crystal; symmetry; case; theory; result
rutile ZnF2; P42/mnm; (001) surface, 4.7 Å film; PBEsol; E_vac − E_CBM 3.93 eV
O6PbSnSr2; Fm-3m; -; PBEsol; "D_calc 7.001 g/cm3; average distance from each atom to its closest neighbor 2.214 angstrom; unit-cell edge length a 8.274 angstrom; Sr–neighbour distance averaged over the 12 closest atoms 2.926 angstrom"